DFT results

TaTi2N3 [P63mc] / vdW-DF-cx (remark: doubtful: it includes the strain energy of another functional's geometry) / ΔH_f: -1.27 eV per atom
Ag3Tl3Te5Se [Cm] / r2SCAN meta-GGA / ΔH_f: -0.13 eV per atom
CsVSSe2 [P-1] / GGA-PBEsol / ΔH_f: -0.95 eV per atom
Hf2Pd [I4/mcm] / MACE-MPA-0 (machine-learned potential) / ΔH_f: -0.45 eV per atom
Rb2GaScO4 [P2/m] / HSE06 hybrid DFT / ΔH_f: -2.15 eV per atom
Mn2AlPb [I4mm] / r2SCAN meta-GGA / ΔH_f: 0.39 eV per atom
AlAsO4 [F-43m] / GGA-PBEsol / ΔH_f: -1.97 eV per atom [observed: AlAsO4 (P3121): formation enthalpy -1431.1 kJ/mol, or -2.4721 eV/atom (298.15 K)]
YTiB4 [Immm] / r2SCAN meta-GGA / ΔH_f: -0.74 eV per atom
ordered Sr0.25Ca0.75S [P4/mmm] / mBEEF / ΔH_f: -2.39 eV per atom
Al6P5As [P-4m2] / DFT-LDA (remark: doubtful: it includes the strain energy of another functional's geometry) / ΔH_f: -0.58 eV per atom
Sr3Ga2O6 [I4/mmm] / r2SCAN meta-GGA / ΔH_f: -2.65 eV per atom
ordered Sn0.8Ge0.1Si0.1 [I-4] / r2SCAN meta-GGA / ΔH_f: 0.04 eV per atom
Ta2V2CN3 [Pm] / HSE06 hybrid DFT (remark: doubtful: it includes the strain energy of another functional's geometry) / ΔH_f: -1.00 eV per atom
NiCu2In4 [R-3m] / r²SCAN+rVV10 / ΔH_f: -0.02 eV per atom
Ti4MoPd3 [P4/mmm] / PET-MAD-S 1.6 (machine-learned potential) / ΔH_f: -0.47 eV per atom
TiAlMoNi [Cmm2] / MACE-MPA-0 (machine-learned potential) / ΔH_f: -0.33 eV per atom